* 4H-SiC channel with an a-GaTaO4 dielectric: r2SCAN with hybrid band edges (remark: a learned potential made the glass; this method failed a lab check: barrier for electrons) conduction band offset of GaTaO4 with respect to 4H-SiC 0.429 eV
* P-3m1 BaMg2P2(0001)/P63/mmc MoSe2(0001) junction, coincidence cell 2: r2SCAN+rVV10 work of separation W_sep 0.436 J/m^2, shortest interatomic distance across the interface 2.84 angstrom, interface dipole barrier -0.306 eV
* Fm-3m Au(111)/P63mc ZnS(0001)A [4H polytype] junction: r2SCAN+rVV10 shortest interatomic distance across the interface 2.35 angstrom, interface dipole barrier -0.188 eV
* ZnO–MgxZn1−xO (x = 0.375) heterointerface, coherently strained to (10−10)-oriented Mg0.375Zn0.625O: HSE06 with spin–orbit coupling conduction band offset of Mg0.375Zn0.625O with respect to ZnO 0.483 eV, theoretical Eg(ZnO) 2.47 eV, theoretical Eg(Mg0.375Zn0.625O) 3.31 eV
* P63/mmc Zr2N2S(10-10)/Cmcm Al2TiO5(011) junction: r2SCAN+rVV10 with HSE06 band edges valence band offset of Zr2N2S with respect to Al2TiO5 2.12 eV, conduction band offset of Zr2N2S with respect to Al2TiO5 -1.17 eV
* Cmcm ZrSi2(021)/P63/mmc Tm(10-10) junction: r2SCAN+rVV10 work of separation W_sep 3.35 J/m^2, shortest interatomic distance across the interface 2.76 angstrom, contact potential 1.25 eV
* R-3m RbTbS2(10-14) on Fm-3m SrO(100): r2SCAN+rVV10 work of separation W_sep 0.567 J/m^2, shortest interatomic distance across the interface 2.23 angstrom, interface dipole barrier 1.36 eV
* Fm-3m Pt(100)/F-43m BN(110) contact: r2SCAN+rVV10 with HSE06 band edges (remark: this method failed a lab check: a barrier's change between two metals on one substrate) Schottky barrier height for electrons 3.28 eV, Schottky barrier height for holes 2.51 eV
* P63/mmc MnSb(10-10) on P42/mmc PtS(101): r2SCAN+rVV10 with HSE06 band edges (remark: this method failed a lab check: a barrier's change between two metals on one substrate) Schottky barrier height for electrons 0.749 eV, Schottky barrier height for holes 0.817 eV
* tetragonal Ir2Ta2Sr in I4/mmm: r2SCAN meta-GGA V/N 21.3 A^3/atom
* P213 CoSi(111)/C2/m MnPS3(001) junction: r2SCAN+rVV10 shortest interatomic distance across the interface 2.17 angstrom
* I41/amd Sn(101)/I41md NbAs(101) junction, coincidence cell 2: r2SCAN+rVV10 work of separation W_sep 1.81 J/m^2, shortest interatomic distance across the interface 2.70 angstrom, contact potential -0.326 eV